First-principles data

With r2SCAN meta-GGA, we obtain for Lu2GeO5 (#62) a vibrational free energy at 50 K of 66 meV atom⁻¹, a vibrational free energy at 100 K of 65 meV atom⁻¹, a vibrational free energy at 200 K of 55 meV atom⁻¹, a vibrational free energy at 298 K of 38 meV atom⁻¹, a vibrational free energy at 600 K of -49 meV atom⁻¹ and a vibrational free energy at 1000 K of -221 meV atom⁻¹.

Calculations on IrTi3Sr4O12 (#83) with r2SCAN meta-GGA yield a vibrational free energy at 50 K of 60 meV atom⁻¹, a vibrational free energy at 100 K of 58 meV atom⁻¹, a vibrational free energy at 200 K of 48 meV atom⁻¹, a vibrational free energy at 298 K of 29 meV atom⁻¹, a vibrational free energy at 600 K of -65 meV atom⁻¹ and a vibrational free energy at 1000 K of -245 meV atom⁻¹.

Calculations on Hf3Te2 (#139) with r2SCAN+rVV10 yield a vibrational free energy at 50 K of 21 meV atom⁻¹, a vibrational free energy at 100 K of 16 meV atom⁻¹, a vibrational free energy at 200 K of -10 meV atom⁻¹, a vibrational free energy at 298 K of -47 meV atom⁻¹, a vibrational free energy at 600 K of -204 meV atom⁻¹ and a vibrational free energy at 1000 K of -473 meV atom⁻¹.

With r2SCAN+rVV10, we obtain for BiAgCaBa (#216) a vibrational free energy at 50 K of 12 meV atom⁻¹, a vibrational free energy at 100 K of 2 meV atom⁻¹, a vibrational free energy at 200 K of -34 meV atom⁻¹, a vibrational free energy at 298 K of -82 meV atom⁻¹, a vibrational free energy at 600 K of -274 meV atom⁻¹ and a vibrational free energy at 1000 K of -589 meV atom⁻¹.

With r2SCAN+U, we obtain for PtCoNd2O6 (#14) a vibrational free energy at 50 K of 59 meV atom⁻¹, a vibrational free energy at 100 K of 57 meV atom⁻¹, a vibrational free energy at 200 K of 47 meV atom⁻¹, a vibrational free energy at 298 K of 28 meV atom⁻¹, a vibrational free energy at 600 K of -66 meV atom⁻¹ and a vibrational free energy at 1000 K of -246 meV atom⁻¹.

Calculations on RbBa2N15 (#13) with r2SCAN meta-GGA yield a vibrational free energy at 50 K of 99 meV atom⁻¹, a vibrational free energy at 100 K of 96 meV atom⁻¹, a vibrational free energy at 200 K of 81 meV atom⁻¹, a vibrational free energy at 298 K of 58 meV atom⁻¹, a vibrational free energy at 600 K of -43 meV atom⁻¹ and a vibrational free energy at 1000 K of -227 meV atom⁻¹.

Calculations on marcasite iron ditelluride with r2SCAN meta-GGA yield a vibrational free energy at 50 K of 32 meV atom⁻¹, a vibrational free energy at 100 K of 29 meV atom⁻¹, a vibrational free energy at 200 K of 12 meV atom⁻¹, a vibrational free energy at 298 K of -16 meV atom⁻¹, a vibrational free energy at 600 K of -144 meV atom⁻¹ and a vibrational free energy at 1000 K of -373 meV atom⁻¹.

With r2SCAN meta-GGA, we obtain for Fe2YSi2 (#139) a vibrational free energy at 50 K of 44 meV atom⁻¹, a vibrational free energy at 100 K of 43 meV atom⁻¹, a vibrational free energy at 200 K of 30 meV atom⁻¹, a vibrational free energy at 298 K of 9 meV atom⁻¹, a vibrational free energy at 600 K of -98 meV atom⁻¹ and a vibrational free energy at 1000 K of -299 meV atom⁻¹.

With r2SCAN meta-GGA, we obtain for Ag2BiO3 (Pnn2) a vibrational free energy at 50 K of 41 meV atom⁻¹, a vibrational free energy at 100 K of 35 meV atom⁻¹, a vibrational free energy at 200 K of 15 meV atom⁻¹, a vibrational free energy at 298 K of -15 meV atom⁻¹, a vibrational free energy at 600 K of -147 meV atom⁻¹ and a vibrational free energy at 1000 K of -380 meV atom⁻¹.

With r2SCAN+U, we obtain for Cr2BaO4 (#59) a vibrational free energy at 50 K of 67 meV atom⁻¹, a vibrational free energy at 100 K of 65 meV atom⁻¹, a vibrational free energy at 200 K of 57 meV atom⁻¹, a vibrational free energy at 298 K of 42 meV atom⁻¹, a vibrational free energy at 600 K of -42 meV atom⁻¹ and a vibrational free energy at 1000 K of -207 meV atom⁻¹.

With r2SCAN meta-GGA, we obtain for A15 SnZr3 (#223) a vibrational free energy at 50 K of 23 meV atom⁻¹, a vibrational free energy at 100 K of 18 meV atom⁻¹, a vibrational free energy at 200 K of -6 meV atom⁻¹, a vibrational free energy at 298 K of -41 meV atom⁻¹, a vibrational free energy at 600 K of -193 meV atom⁻¹ and a vibrational free energy at 1000 K of -455 meV atom⁻¹.

With r2SCAN meta-GGA, we obtain for Sn2Ru (#140) a vibrational free energy at 50 K of 23 meV atom⁻¹, a vibrational free energy at 100 K of 17 meV atom⁻¹, a vibrational free energy at 200 K of -7 meV atom⁻¹, a vibrational free energy at 298 K of -42 meV atom⁻¹, a vibrational free energy at 600 K of -195 meV atom⁻¹ and a vibrational free energy at 1000 K of -458 meV atom⁻¹.

Calculations on Zn2BaAs2 (#164) with r2SCAN meta-GGA yield a vibrational free energy at 50 K of 23 meV atom⁻¹, a vibrational free energy at 100 K of 18 meV atom⁻¹, a vibrational free energy at 200 K of -6 meV atom⁻¹, a vibrational free energy at 298 K of -42 meV atom⁻¹, a vibrational free energy at 600 K of -195 meV atom⁻¹ and a vibrational free energy at 1000 K of -457 meV atom⁻¹.

With r2SCAN meta-GGA, we obtain for RhCrAs (#189) a vibrational free energy at 50 K of 31 meV atom⁻¹, a vibrational free energy at 100 K of 28 meV atom⁻¹, a vibrational free energy at 200 K of 10 meV atom⁻¹, a vibrational free energy at 298 K of -19 meV atom⁻¹, a vibrational free energy at 600 K of -150 meV atom⁻¹ and a vibrational free energy at 1000 K of -383 meV atom⁻¹.

With r2SCAN meta-GGA, we obtain for BaSr2O3 (Immm) a vibrational free energy at 50 K of 36 meV atom⁻¹, a vibrational free energy at 100 K of 33 meV atom⁻¹, a vibrational free energy at 200 K of 17 meV atom⁻¹, a vibrational free energy at 298 K of -10 meV atom⁻¹, a vibrational free energy at 600 K of -134 meV atom⁻¹ and a vibrational free energy at 1000 K of -358 meV atom⁻¹.

Calculations on ZrSe2S (#11) with r2SCAN+rVV10 yield a vibrational free energy at 50 K of 34 meV atom⁻¹, a vibrational free energy at 100 K of 30 meV atom⁻¹, a vibrational free energy at 200 K of 12 meV atom⁻¹, a vibrational free energy at 298 K of -17 meV atom⁻¹, a vibrational free energy at 600 K of -146 meV atom⁻¹ and a vibrational free energy at 1000 K of -378 meV atom⁻¹.